Calculated properties

transition-state theory on r²SCAN+rVV10 run on single Ru adatom on Cu(111) with 0.25 ML Al substituted into the top layer (remark: not checked against measurements; functionals disagree on its spin; the added element's arrangement is assumed; only a scale, as the barrier is under 3 kT) finished: jump rate per path along the easiest diffusion direction at 250 °C = 1.8e+11 s⁻¹, jump rate per path along the easiest diffusion direction at 400 °C = 3.1e+11 s⁻¹